Relaxed structures from a DFT study of interstitial H in amorphous Sn-Zn oxide (Sn:Zn = 1:2)

They can include metastable forms and reference structures, such as a clean host or a free molecule. Learned potentials proposed many of the starting structures, and made any amorphous part.

A periodic cell (HO88Sn22Zn44, charge +1), relaxed in HSE06:
155
Lattice="12.4303 0 0 0 12.4303 0 0 0 12.4303" pbc="T T T"
O 5.191 6.134 0.065
O 10.668 9.242 0.147
O 11.567 2.826 0.379
Zn 0.483 5.83 0.407
O 6.403 11.731 0.378
O 9.845 11.912 0.42
Zn 8.028 0.444 0.507
Zn 11.183 0.904 0.534
Sn 9.075 5.832 0.64
O 2.563 6.525 0.57
O 2.539 12.166 0.645
O 6.496 2.502 0.747
O 1.999 9.183 0.734
Sn 6.403 9.656 0.828
Zn 4.608 12.031 1.12
Zn 4.674 2.762 1.308
O 7.314 5.271 1.644
O 0.246 7.504 1.638
O 0.938 4.581 1.714
Sn 10.095 10.469 1.818
O 8.799 1.551 1.92
Sn 7.956 3.339 1.864
O 9.609 7.217 1.869
O 6.76 7.854 1.861
Zn 1.663 10.739 1.924
O 8.117 10.03 2.041
Sn 5.515 6.198 2.115
O 12.077 10.787 2.066
Sn 2.24 7.649 2.229
O 4.267 1.119 2.322
O 11.988 1.197 2.286
Sn 12.146 3.18 2.301
O 9.818 4.388 2.313
O 4.389 4.407 2.429
O 5.315 10.511 2.39
Zn 2.33 1.187 2.456
O 4.224 7.724 2.464
Zn 11.294 7.627 2.872
Zn 2.437 4.525 3.048
Sn 8.312 8.083 3.144
O 1.572 2.722 3.442
O 10.138 9.078 3.441
O 2.142 9.336 3.377
O 9.97 11.779 3.446
O 1.555 12.123 3.436
Zn 6.907 10.743 3.527
Zn 4.112 9.621 3.572
Zn 8.741 0.845 3.69
Sn 11.945 12.143 3.675
O 7.364 3.296 3.784
O 2.271 6.36 3.852
Zn 5.112 0.775 4.075
O 11.588 3.601 4.158
Zn 5.485 3.885 4.174
Sn 10.091 5.135 4.156
O 5.524 5.929 4.233
O 8.489 6.443 4.31
O 11.541 6.422 4.29
O 6.968 12.422 4.406
O 7.47 9.202 4.55
O 4.174 11.628 4.811
Zn 3.887 6.842 4.994
O 4.932 2.354 5.124
Zn 1.244 9.489 5.053
O 12.036 10.652 5.126
Zn 2.386 12.401 5.132
O 11.96 0.955 5.281
O 4.283 8.844 5.343
Zn 10.38 9.632 5.283
Zn 0.708 6.153 5.363
Sn 0.609 2.745 5.45
Zn 7.03 5.917 5.543
O 8.836 1.274 5.642
Zn 8.061 3.111 5.686
O 1.578 4.462 5.818
Zn 6.151 8.681 5.797
O 9.564 4.41 5.856
O 2.072 1.537 6.196
O 0.912 7.969 6.183
Sn 7.547 12.27 6.342
O 2.101 10.767 6.371
Zn 10.548 1.457 6.648
O 6.747 4.259 6.604
H 8.521 10.009 6.617
Sn 4.134 10.75 6.625
O 9.015 10.839 6.573
Zn 3.979 2.084 6.682
O 10.095 8.325 6.671
O 6.255 10.691 6.724
Zn 0.219 11.453 6.832
O 6.634 7.258 6.938
O 3.599 6.432 7.026
O 11.764 2.955 7.073
Zn 2.769 4.715 7.305
O 11.855 5.987 7.376
Zn 2.597 8.106 7.409
O 4.032 0.167 7.584
Zn 8.559 7.48 7.576
Sn 10.575 4.487 7.692
Sn 11.812 7.956 7.691
O 9.058 3.044 7.911
O 7.13 0.747 8.035
O 4.213 9.297 8.003
O 11.912 9.982 8.018
Zn 2.216 0.75 8.225
O 3.34 3.141 8.186
O 10.038 0.412 8.277
O 8.989 5.71 8.275
Zn 10.193 10.874 8.333
O 0.452 0.095 8.364
Sn 7.437 4.489 8.438
Zn 5.01 6.906 8.388
Zn 6.355 9.696 8.499
O 1.195 8.016 8.804
Zn 5.354 0.359 9.033
O 7.807 8.613 8.981
Sn 8.63 1.564 9.26
Zn 1.025 9.936 9.308
O 6.111 5.647 9.381
Zn 11.698 0.991 9.509
O 10.609 7.873 9.562
O 11.162 4.524 9.705
O 5.697 11.001 9.721
O 7.51 3.184 9.906
O 2.591 10.954 9.948
Zn 2.136 6.759 10.068
O 3.886 7.674 10.091
O 9.57 10.539 10.092
O 2.108 1.368 10.17
O 4.976 1.839 10.176
Sn 3.329 2.952 10.22
Zn 4.149 9.755 10.202
O 2.676 4.872 10.343
O 10.273 1.969 10.415
Zn 11.35 6.339 10.359
Sn 9.011 8.645 10.572
O 7.785 0.706 10.892
Zn 7.17 11.293 10.914
Zn 6.524 6.247 11.129
O 0.339 10.27 11.136
Zn 6.46 2.305 11.284
O 0.515 7.09 11.29
Zn 10.916 11.071 11.342
Sn 1.681 12.119 11.265
O 12.211 0.295 11.361
Sn 10.511 3.664 11.386
O 8.361 6.852 11.468
O 7.67 9.564 11.713
Zn 3.931 7.73 12.113
O 4.794 9.414 12.142
O 3.553 3.147 12.223
Zn 3.458 5.033 12.224
O 10.917 5.547 12.193
O 8.767 3.953 12.331
Sn 0.206 8.748 12.402

A periodic cell (HO88Sn22Zn44, charge +1), relaxed in r2SCAN:
155
Lattice="12.4303 0 0 0 12.4303 0 0 0 12.4303" pbc="T T T"
O 5.219 6.088 0.023
O 10.621 9.204 0.084
O 11.577 2.799 0.365
Zn 0.502 5.842 0.419
O 6.365 11.719 0.372
O 9.83 11.89 0.376
Zn 8.008 0.417 0.49
Zn 11.152 0.891 0.541
O 2.571 6.537 0.562
O 2.543 12.174 0.641
Sn 9.108 5.834 0.66
O 2.013 9.201 0.75
O 6.489 2.462 0.772
Sn 6.373 9.633 0.86
Zn 4.584 12.03 1.109
Zn 4.667 2.707 1.336
O 0.937 4.575 1.706
O 7.353 5.243 1.677
O 0.261 7.519 1.672
O 6.793 7.818 1.849
Sn 10.068 10.466 1.803
O 8.844 1.516 1.876
Sn 7.987 3.305 1.852
O 9.66 7.198 1.923
Zn 1.645 10.754 1.893
O 8.087 10.04 2.041
O 12.068 10.752 2.041
Sn 5.543 6.134 2.083
O 12.003 1.177 2.284
Sn 12.108 3.186 2.291
O 9.873 4.354 2.308
Sn 2.292 7.672 2.251
O 4.254 1.079 2.37
Zn 2.304 1.187 2.448
O 4.388 4.364 2.407
O 4.288 7.683 2.36
O 5.271 10.531 2.433
Zn 11.338 7.711 2.945
Zn 2.44 4.499 3.017
Sn 8.322 8.079 3.167
O 1.575 2.719 3.441
O 2.133 9.36 3.425
O 9.941 11.799 3.416
O 1.565 12.092 3.436
O 10.127 9.113 3.474
Zn 6.902 10.741 3.54
Zn 8.72 0.879 3.684
Zn 3.907 10.1 3.719
Sn 11.922 12.118 3.685
O 7.393 3.206 3.777
O 2.29 6.322 3.838
H 4.752 8.161 3.882
Zn 5.152 0.772 4.096
O 11.586 3.598 4.174
Zn 5.535 3.846 4.169
Sn 10.097 5.152 4.157
O 5.536 5.838 4.228
O 8.467 6.425 4.322
O 11.573 6.42 4.287
O 6.971 12.419 4.416
O 7.492 9.222 4.564
O 4.544 8.489 4.808
O 4.155 11.648 4.93
O 4.944 2.347 5.134
Zn 3.847 6.549 5.077
Zn 1.134 9.506 5.063
Zn 2.306 0.006 5.16
O 11.963 10.642 5.151
O 12.001 0.937 5.295
Sn 0.607 2.766 5.439
Zn 0.695 6.135 5.392
Zn 10.105 9.748 5.36
O 8.869 1.308 5.622
Zn 7.013 5.95 5.566
Zn 8.073 3.109 5.711
O 1.607 4.475 5.83
O 9.566 4.421 5.861
Zn 6.176 8.799 5.876
O 2.101 1.591 6.192
O 0.919 7.962 6.167
Sn 7.664 12.2 6.344
O 2.072 10.818 6.379
Zn 10.565 1.426 6.648
O 6.74 4.268 6.594
O 10.108 8.244 6.632
O 9.07 10.861 6.592
Zn 4.004 2.176 6.694
O 6.187 10.716 6.752
Sn 4.074 10.96 6.869
Zn 0.157 11.463 6.858
O 3.589 6.378 7.046
O 6.617 7.295 6.951
O 11.776 2.939 7.08
Zn 2.705 4.709 7.394
O 11.911 5.964 7.367
Zn 2.538 8.072 7.36
Zn 8.573 7.52 7.564
O 4.011 0.334 7.712
Sn 10.585 4.49 7.688
Sn 11.791 7.951 7.691
O 4.147 9.162 7.67
O 9.049 3.055 7.912
O 7.145 0.725 8.027
O 11.905 9.982 8.044
Zn 2.113 1.027 8.208
O 3.214 3.086 8.228
O 10.066 0.43 8.301
O 9.007 5.735 8.284
Zn 10.094 10.836 8.251
O 0.472 0.111 8.38
Sn 7.447 4.508 8.44
Zn 5.052 6.988 8.361
Zn 6.649 9.818 8.473
O 1.199 7.989 8.805
Zn 5.432 0.43 9.087
O 7.821 8.527 9.062
Sn 8.627 1.559 9.258
Zn 1.036 9.916 9.288
O 6.089 5.657 9.364
Zn 11.662 0.953 9.518
O 10.649 7.87 9.582
O 5.674 10.975 9.64
O 11.199 4.514 9.7
O 7.521 3.199 9.924
O 2.63 10.903 9.92
O 3.927 7.727 10.045
Zn 2.168 6.781 10.067
O 9.556 10.552 10.065
O 2.093 1.385 10.211
O 4.996 1.885 10.223
Zn 4.194 9.737 10.238
Sn 3.324 2.962 10.287
O 2.712 4.904 10.37
Zn 11.394 6.328 10.353
O 10.251 1.942 10.454
Sn 9.071 8.652 10.644
O 7.73 0.689 10.88
Zn 7.132 11.272 10.92
Zn 6.559 6.261 11.092
O 0.351 10.262 11.126
Sn 1.685 12.093 11.235
Zn 6.492 2.357 11.316
O 0.545 7.088 11.299
Zn 10.924 11.097 11.276
O 12.203 0.283 11.366
Sn 10.518 3.659 11.379
O 8.379 6.847 11.495
O 7.638 9.563 11.718
Zn 3.964 7.69 12.101
O 10.943 5.546 12.194
O 4.767 9.406 12.155
O 3.499 3.128 12.295
O 8.766 3.948 12.334
Zn 3.449 5.014 12.29
Sn 0.202 8.748 12.416

A periodic cell (HO88Sn22Zn44, charge +1), relaxed in HSE06:
155
Lattice="12.4303 0 0 0 12.4303 0 0 0 12.4303" pbc="T T T"
O 5.222 6.098 0.025
Sn 0.21 8.739 0.01
O 10.663 9.226 0.147
O 11.547 2.805 0.386
Zn 0.491 5.846 0.431
O 6.387 11.712 0.382
O 9.844 11.887 0.404
Zn 8.03 0.422 0.486
Zn 11.171 0.886 0.533
O 2.571 6.542 0.561
O 2.538 12.156 0.632
Sn 9.106 5.832 0.671
O 6.497 2.483 0.755
O 2.008 9.189 0.769
Sn 6.396 9.636 0.869
Zn 4.594 12.012 1.116
Zn 4.675 2.708 1.319
O 0.974 4.537 1.661
O 7.333 5.249 1.652
O 0.273 7.51 1.686
Sn 7.979 3.319 1.845
Sn 10.084 10.468 1.827
O 8.824 1.533 1.885
O 9.64 7.217 1.907
O 6.786 7.831 1.869
Zn 1.634 10.75 1.901
O 8.105 10.038 2.04
Sn 5.545 6.137 2.08
O 12.072 10.757 2.084
Sn 2.297 7.669 2.25
O 12.056 1.158 2.262
Sn 12.18 3.15 2.279
O 9.808 4.396 2.3
O 4.263 1.077 2.358
O 4.4 4.371 2.393
O 4.284 7.665 2.358
O 5.285 10.527 2.434
Zn 2.315 1.167 2.453
Zn 11.319 7.697 2.93
Zn 2.456 4.507 2.991
Sn 8.324 8.082 3.167
O 1.585 2.72 3.435
O 2.143 9.348 3.427
O 9.96 11.812 3.416
O 10.124 9.112 3.478
Zn 6.918 10.74 3.538
O 1.571 12.089 3.451
Zn 8.724 0.881 3.688
Zn 3.918 10.092 3.72
Sn 11.934 12.126 3.692
O 7.392 3.218 3.765
O 2.289 6.322 3.826
H 4.75 8.149 3.872
Zn 5.157 0.772 4.098
O 11.589 3.603 4.115
Sn 10.087 5.144 4.139
Zn 5.537 3.84 4.152
O 5.533 5.833 4.217
O 8.476 6.43 4.313
O 11.552 6.407 4.274
O 6.977 12.412 4.432
O 7.497 9.217 4.558
O 4.548 8.479 4.793
O 4.153 11.644 4.933
O 4.93 2.352 5.125
Zn 3.848 6.547 5.071
Zn 1.136 9.512 5.062
Zn 2.303 0.006 5.174
O 11.973 10.666 5.164
O 11.981 0.977 5.258
Sn 0.589 2.776 5.422
Zn 0.679 6.15 5.379
Zn 10.117 9.756 5.368
O 8.861 1.304 5.631
Zn 7.01 5.948 5.553
Zn 8.082 3.113 5.7
O 9.59 4.408 5.844
O 1.574 4.478 5.825
Zn 6.173 8.801 5.863
O 2.08 1.607 6.174
O 0.909 7.969 6.175
Sn 7.67 12.201 6.347
O 2.084 10.816 6.38
O 6.757 4.268 6.598
O 9.07 10.874 6.597
Zn 10.565 1.432 6.652
Zn 3.983 2.168 6.681
O 10.121 8.262 6.652
O 6.184 10.728 6.746
O 6.616 7.296 6.935
Sn 4.077 10.966 6.859
Zn 0.182 11.429 6.893
O 3.576 6.367 7.047
O 11.77 2.961 7.058
Zn 2.662 4.702 7.396
O 11.894 5.974 7.389
Zn 2.541 8.069 7.37
Zn 8.572 7.522 7.558
O 4.154 9.177 7.648
O 4.003 0.327 7.701
Sn 10.583 4.494 7.686
Sn 11.792 7.953 7.699
O 9.063 3.06 7.917
O 7.159 0.722 8.023
O 11.908 9.973 8.072
Zn 2.1 1.061 8.209
O 3.185 3.074 8.229
O 10.06 0.435 8.314
O 9.002 5.727 8.258
Zn 10.087 10.835 8.265
O 0.46 0.152 8.359
Sn 7.459 4.501 8.43
Zn 5.055 6.952 8.35
Zn 6.6 9.814 8.465
O 1.192 7.976 8.806
O 7.798 8.537 9.045
Zn 5.432 0.437 9.07
Sn 8.632 1.564 9.258
Zn 1.028 9.881 9.335
O 6.116 5.65 9.359
Zn 11.654 0.951 9.53
O 10.623 7.862 9.586
O 5.665 10.982 9.649
O 11.169 4.516 9.708
O 7.518 3.191 9.899
O 2.612 10.903 9.945
Zn 2.169 6.787 10.092
O 3.921 7.741 10.057
O 9.566 10.521 10.081
O 2.096 1.383 10.232
O 4.99 1.901 10.2
Sn 3.318 2.956 10.285
Zn 4.187 9.754 10.274
O 2.72 4.893 10.351
Zn 11.377 6.33 10.368
O 10.242 1.956 10.461
Sn 9.033 8.637 10.612
O 7.737 0.688 10.872
Zn 7.116 11.272 10.932
Zn 6.569 6.241 11.098
O 0.362 10.252 11.162
Sn 1.681 12.095 11.241
Zn 6.491 2.348 11.298
O 0.531 7.099 11.31
Zn 10.921 11.052 11.318
O 12.205 0.265 11.358
Sn 10.509 3.664 11.389
O 8.387 6.848 11.501
O 7.638 9.551 11.717
Zn 3.982 7.7 12.118
O 10.938 5.539 12.206
O 4.785 9.417 12.182
O 3.512 3.137 12.277
O 8.764 3.965 12.325
Zn 3.458 5.025 12.268

A periodic cell (HO88Sn22Zn44, charge +1), relaxed in r2SCAN:
155
Lattice="12.4303 0 0 0 12.4303 0 0 0 12.4303" pbc="T T T"
O 5.175 6.166 0.064
O 10.595 9.235 0.057
O 6.372 11.767 0.346
O 11.549 2.829 0.389
Zn 0.469 5.829 0.409
O 9.824 11.925 0.382
Zn 8.003 0.455 0.493
Zn 11.157 0.916 0.533
O 2.546 6.514 0.565
Sn 9.085 5.873 0.677
O 1.989 9.182 0.699
O 2.542 12.186 0.661
O 6.466 2.517 0.76
Sn 6.37 9.697 0.806
Zn 4.6 12.096 1.107
Zn 4.657 2.798 1.35
O 0.185 7.524 1.635
O 0.936 4.579 1.712
O 7.306 5.311 1.681
O 6.743 7.891 1.845
Sn 10.054 10.484 1.795
O 8.802 1.576 1.887
Sn 7.937 3.367 1.864
O 9.61 7.28 1.906
Zn 1.667 10.733 1.901
O 12.061 10.735 2.024
Sn 5.5 6.246 2.12
O 8.064 10.087 2.089
Sn 2.193 7.646 2.219
O 12.01 1.183 2.277
Sn 12.121 3.186 2.313
O 9.836 4.411 2.312
O 4.267 1.149 2.356
O 4.188 7.765 2.448
O 5.248 10.544 2.358
Zn 2.323 1.185 2.463
O 4.412 4.441 2.507
Zn 11.288 7.737 2.943
Zn 2.425 4.507 3.046
Sn 8.272 8.144 3.17
O 2.086 9.336 3.365
O 9.969 11.819 3.4
O 1.568 12.096 3.423
O 1.578 2.722 3.455
O 10.071 9.137 3.511
Zn 4.059 9.623 3.534
Zn 6.802 10.799 3.529
Zn 8.759 0.881 3.655
Sn 11.95 12.114 3.669
O 7.364 3.358 3.808
O 2.213 6.331 3.829
Zn 5.139 0.8 4.11
O 11.584 3.603 4.193
Zn 5.498 3.935 4.218
Sn 10.109 5.171 4.156
O 5.532 6.088 4.312
O 11.578 6.445 4.28
O 8.482 6.483 4.315
O 7.014 0.018 4.44
O 7.193 9.171 4.553
O 4.205 11.609 4.781
Zn 3.694 6.72 5.034
Zn 1.196 9.473 5.05
O 4.929 2.386 5.13
O 12.009 10.625 5.114
Zn 2.396 12.391 5.125
O 12.015 0.926 5.296
O 4.157 8.824 5.324
Zn 5.9 8.058 5.445
Zn 10.211 9.747 5.382
Sn 0.65 2.737 5.467
Zn 0.654 6.12 5.452
O 8.944 1.381 5.573
Zn 7.184 5.818 5.601
Zn 8.077 3.121 5.715
O 1.625 4.467 5.84
O 9.52 4.501 5.871
H 6.782 10.066 5.982
O 2.116 1.515 6.21
O 0.943 7.955 6.19
Sn 7.785 12.306 6.345
O 2.091 10.761 6.362
O 9.144 10.914 6.52
O 6.728 4.228 6.628
O 10.113 8.251 6.639
Sn 4.13 10.671 6.568
Zn 10.614 1.439 6.651
Zn 4.004 2.061 6.699
O 6.374 10.658 6.669
Zn 0.169 11.471 6.803
O 3.591 6.424 7.04
O 6.634 7.219 6.962
O 11.774 2.97 7.072
Zn 2.794 4.697 7.355
O 11.901 5.977 7.362
Zn 2.591 8.105 7.423
O 4.089 0.099 7.559
Zn 8.567 7.543 7.565
Sn 10.572 4.509 7.698
Sn 11.809 7.97 7.691
O 9.045 3.078 7.914
O 7.164 0.758 8.003
O 4.266 9.268 7.993
O 11.89 10.001 8.01
O 3.433 3.143 8.193
Zn 10.091 10.853 8.237
O 10.066 0.453 8.285
Zn 2.286 0.587 8.256
O 8.99 5.748 8.298
O 0.472 0.078 8.357
Zn 5.005 6.916 8.422
Sn 7.432 4.518 8.475
Zn 6.388 9.567 8.461
O 1.202 8.043 8.816
Zn 5.411 0.331 9.007
O 7.794 8.507 9.069
Sn 8.641 1.585 9.267
Zn 1.007 9.983 9.269
O 6.072 5.641 9.425
Zn 11.709 0.994 9.491
O 10.651 7.901 9.579
O 5.774 10.957 9.64
O 11.173 4.537 9.709
O 7.501 3.19 9.938
O 2.605 10.97 9.909
O 9.528 10.579 10.045
Zn 2.123 6.758 10.053
O 3.876 7.672 10.074
O 2.116 1.354 10.15
O 4.981 1.762 10.196
Sn 3.354 2.933 10.217
Zn 4.178 9.771 10.159
O 2.676 4.872 10.316
O 10.284 1.976 10.431
Zn 11.359 6.345 10.355
Sn 9.058 8.662 10.626
Zn 7.242 11.28 10.846
O 7.781 0.71 10.891
Zn 6.531 6.298 11.145
O 0.324 10.295 11.113
Zn 6.442 2.296 11.301
O 0.522 7.084 11.288
Zn 10.898 11.129 11.265
Sn 1.677 12.115 11.268
O 12.202 0.322 11.36
Sn 10.491 3.684 11.395
O 8.362 6.87 11.498
O 7.706 9.61 11.754
Zn 3.881 7.757 12.101
O 4.779 9.423 12.085
O 3.582 3.171 12.228
Zn 3.466 5.058 12.182
O 10.919 5.571 12.202
O 8.741 3.988 12.347
Sn 0.167 8.761 12.38

A periodic cell (HO88Sn22Zn44, charge +1), relaxed in HSE06:
155
Lattice="12.4303 0 0 0 12.4303 0 0 0 12.4303" pbc="T T T"
O 5.179 6.169 0.066
O 10.632 9.254 0.127
O 11.514 2.836 0.41
Zn 0.456 5.832 0.42
O 6.392 11.757 0.362
O 9.842 11.922 0.41
Zn 8.028 0.459 0.49
Zn 11.185 0.909 0.522
O 2.545 6.522 0.557
O 2.537 12.168 0.648
O 6.473 2.542 0.745
Sn 9.081 5.874 0.686
O 1.98 9.173 0.716
Sn 6.392 9.694 0.819
Zn 4.605 12.072 1.117
Zn 4.663 2.793 1.334
O 0.198 7.512 1.649
O 0.974 4.539 1.665
O 7.288 5.319 1.658
Sn 10.071 10.486 1.82
O 8.777 1.593 1.898
Sn 7.929 3.382 1.857
O 9.593 7.29 1.899
O 6.742 7.901 1.869
Zn 1.656 10.728 1.91
Sn 5.504 6.25 2.116
O 8.083 10.081 2.089
O 12.065 10.739 2.07
Sn 2.2 7.643 2.212
O 4.272 1.143 2.345
O 12.073 1.163 2.25
Sn 12.188 3.152 2.298
O 9.769 4.45 2.303
O 4.187 7.752 2.432
O 5.267 10.534 2.367
Zn 2.327 1.164 2.46
O 4.421 4.449 2.489
Zn 11.273 7.724 2.932
Zn 2.438 4.518 3.023
Sn 8.278 8.143 3.176
O 1.59 2.724 3.45
O 2.096 9.32 3.364
O 9.989 11.834 3.4
O 1.575 12.092 3.438
O 10.069 9.137 3.516
Zn 4.068 9.603 3.531
Zn 6.824 10.796 3.53
Zn 8.766 0.884 3.659
Sn 11.963 12.123 3.675
O 7.362 3.375 3.795
O 2.218 6.334 3.814
Zn 5.145 0.797 4.11
O 11.584 3.609 4.129
Sn 10.096 5.162 4.137
Zn 5.496 3.929 4.191
O 5.527 6.091 4.3
O 11.555 6.431 4.269
O 8.486 6.485 4.312
O 7.024 0.012 4.454
O 7.212 9.172 4.555
O 4.209 11.614 4.798
Zn 3.695 6.726 5.03
Zn 1.196 9.476 5.045
O 4.92 2.392 5.116
O 12.016 10.649 5.129
Zn 2.396 12.389 5.138
O 11.996 0.972 5.252
O 4.164 8.821 5.325
Sn 0.634 2.748 5.444
Zn 0.629 6.131 5.449
Zn 5.912 8.076 5.448
Zn 10.218 9.759 5.388
O 8.94 1.378 5.582
Zn 7.165 5.811 5.586
Zn 8.089 3.125 5.701
O 1.593 4.471 5.829
O 9.547 4.484 5.852
H 6.779 10.085 5.975
O 2.099 1.534 6.186
O 0.926 7.961 6.195
Sn 7.793 12.311 6.348
O 2.1 10.752 6.358
O 9.143 10.928 6.53
O 6.746 4.22 6.633
Sn 4.125 10.685 6.572
Zn 10.62 1.444 6.654
Zn 3.994 2.068 6.68
O 10.123 8.272 6.661
O 6.373 10.673 6.66
Zn 0.198 11.426 6.842
O 6.633 7.203 6.948
O 11.772 2.991 7.047
O 3.575 6.408 7.046
Zn 2.744 4.687 7.361
O 11.884 5.986 7.378
Zn 2.591 8.1 7.423
O 4.07 0.108 7.552
Zn 8.563 7.54 7.558
Sn 10.572 4.509 7.695
Sn 11.808 7.971 7.7
O 9.063 3.079 7.919
O 7.18 0.755 8
O 4.265 9.285 7.979
O 11.898 9.99 8.044
Zn 2.258 0.684 8.23
O 3.364 3.111 8.192
O 0.463 0.123 8.331
O 10.063 0.458 8.297
O 8.988 5.737 8.27
Zn 10.089 10.852 8.251
Zn 5.003 6.875 8.416
Zn 6.368 9.591 8.448
Sn 7.448 4.508 8.464
O 1.194 8.02 8.813
Zn 5.404 0.344 8.99
O 7.768 8.516 9.05
Sn 8.648 1.587 9.268
Zn 1.005 9.935 9.32
O 6.099 5.626 9.418
Zn 11.7 0.989 9.505
O 10.621 7.89 9.583
O 5.759 10.97 9.642
O 11.144 4.538 9.717
O 7.513 3.187 9.918
O 2.588 10.947 9.942
Zn 2.123 6.762 10.078
O 3.875 7.68 10.077
O 9.543 10.547 10.058
O 2.129 1.348 10.172
O 4.986 1.797 10.166
Sn 3.349 2.93 10.22
Zn 4.178 9.776 10.177
O 2.689 4.863 10.302
O 10.275 1.986 10.444
Zn 11.34 6.346 10.371
Sn 9.018 8.651 10.593
O 7.785 0.71 10.884
Zn 7.203 11.286 10.872
Zn 6.542 6.267 11.149
O 0.326 10.282 11.148
O 12.212 0.304 11.349
Zn 6.45 2.299 11.285
O 0.505 7.096 11.299
Zn 10.892 11.084 11.306
Sn 1.678 12.11 11.268
Sn 10.478 3.687 11.404
O 8.367 6.873 11.504
O 7.704 9.601 11.751
Zn 3.909 7.76 12.109
O 4.802 9.429 12.106
O 3.585 3.173 12.215
Zn 3.468 5.061 12.176
O 10.911 5.564 12.214
O 8.737 4.006 12.338
Sn 0.171 8.752 12.406

A periodic cell (HO88Sn22Zn44, charge -1), relaxed in r2SCAN:
155
Lattice="12.4303 0 0 0 12.4303 0 0 0 12.4303" pbc="T T T"
Sn 0.162 8.79 0.018
O 10.559 9.185 0.034
O 5.187 6.135 0.055
O 9.806 11.919 0.349
O 11.509 2.846 0.417
Zn 0.467 5.846 0.438
O 6.364 11.754 0.361
Zn 7.978 0.483 0.523
Zn 11.117 0.926 0.518
O 2.579 6.523 0.587
O 2.537 12.181 0.609
Sn 9.073 5.857 0.692
O 2.022 9.159 0.715
O 6.507 2.452 0.778
Sn 6.376 9.664 0.804
Zn 4.574 12.051 1.085
Zn 4.686 2.742 1.365
O 1.035 4.547 1.649
O 7.293 5.272 1.686
O 0.213 7.521 1.683
O 6.776 7.848 1.798
Sn 10.041 10.471 1.754
O 8.85 1.56 1.915
Sn 7.959 3.342 1.891
O 9.643 7.257 1.914
Zn 1.735 10.707 1.881
O 12.077 10.651 1.906
O 8.064 10.086 2.031
O 12.222 1.109 2.127
Sn 5.511 6.205 2.115
Sn 2.244 7.639 2.247
O 4.253 1.101 2.338
Sn 12.268 3.121 2.279
O 9.765 4.442 2.308
Zn 2.288 1.132 2.366
O 4.41 4.399 2.438
O 5.246 10.525 2.353
O 4.238 7.738 2.495
Zn 11.313 7.799 2.983
Zn 2.491 4.51 3.062
Sn 8.284 8.109 3.151
O 10.011 11.847 3.316
O 1.652 2.708 3.427
O 2.148 9.32 3.388
O 1.617 12.034 3.385
O 10.054 9.161 3.486
Zn 6.833 10.794 3.499
Zn 4.109 9.655 3.612
Sn 11.998 12.062 3.582
Zn 8.755 0.87 3.707
O 7.358 3.238 3.815
O 2.292 6.333 3.864
Zn 5.094 0.776 4.105
O 11.656 3.689 4.082
Sn 10.125 5.19 4.136
Zn 5.519 3.902 4.25
O 5.535 5.931 4.251
O 8.488 6.469 4.33
O 11.588 6.475 4.288
O 6.966 0.011 4.411
O 7.296 9.202 4.46
O 4.142 11.629 4.83
O 12.008 1.07 4.984
Zn 3.911 6.871 5.003
O 12.022 10.534 4.957
O 4.836 2.373 5.112
Zn 1.205 9.458 5.051
Zn 2.332 12.403 5.124
Sn 0.618 2.753 5.427
Zn 0.73 6.13 5.372
O 4.272 8.855 5.365
Zn 10.197 9.784 5.399
O 8.892 1.262 5.643
Zn 7.044 5.963 5.564
Zn 8.119 3.083 5.734
O 1.621 4.447 5.814
O 9.609 4.392 5.817
Zn 6.164 8.747 5.878
O 0.958 7.931 6.191
O 2.027 1.503 6.257
Sn 7.638 12.173 6.349
O 2.014 10.805 6.364
Zn 10.677 1.184 6.585
O 6.755 4.276 6.566
O 10.139 8.219 6.602
O 8.931 10.72 6.614
H 11.041 11.951 6.626
Zn 3.954 2.052 6.705
Sn 4.07 10.731 6.658
O 6.175 10.68 6.755
Zn 0.131 11.392 6.896
O 11.733 2.842 7.046
O 3.64 6.435 7.009
O 6.641 7.285 6.971
Zn 2.845 4.726 7.274
O 11.908 5.906 7.328
Zn 2.567 8.073 7.423
O 3.995 0.165 7.615
Zn 8.605 7.545 7.578
Sn 10.579 4.439 7.672
Sn 11.81 7.893 7.682
O 8.995 3.086 7.911
O 7.113 0.747 8
O 4.053 9.272 8.026
O 11.91 9.889 8.053
Zn 2.175 0.694 8.238
O 3.406 3.182 8.186
O 9.009 5.73 8.241
Zn 10.126 10.873 8.193
O 9.982 0.446 8.416
Sn 7.428 4.533 8.429
Zn 5.033 6.995 8.394
Zn 6.687 9.83 8.469
O 0.509 12.333 8.616
O 1.185 7.945 8.837
Zn 5.381 0.347 9.002
O 7.816 8.504 9.086
Sn 8.579 1.599 9.275
Zn 1.023 9.918 9.303
O 6.088 5.675 9.383
Zn 11.625 0.951 9.509
O 10.627 7.83 9.557
O 11.183 4.527 9.7
O 5.754 10.979 9.67
O 7.45 3.22 9.921
O 9.57 10.54 10.017
O 2.619 10.891 9.979
Zn 2.135 6.73 10.075
O 3.903 7.623 10.085
Zn 4.201 9.712 10.11
O 2.114 1.398 10.163
O 4.98 1.793 10.18
Sn 3.356 2.958 10.219
O 2.637 4.859 10.403
Zn 11.407 6.334 10.368
O 10.233 1.999 10.463
Sn 9.092 8.655 10.647
O 7.738 0.737 10.92
Zn 7.192 11.314 10.913
Zn 6.527 6.293 11.121
O 0.305 10.281 11.138
Zn 10.9 11.14 11.236
Sn 1.644 12.117 11.204
Zn 6.422 2.327 11.309
O 0.524 7.111 11.34
O 12.179 0.33 11.376
Sn 10.483 3.7 11.397
O 8.356 6.865 11.513
O 7.697 9.614 11.726
Zn 3.904 7.729 12.092
O 4.796 9.396 12.077
O 3.635 3.138 12.23
O 10.919 5.572 12.21
O 8.726 3.985 12.338
Zn 3.449 5.013 12.272
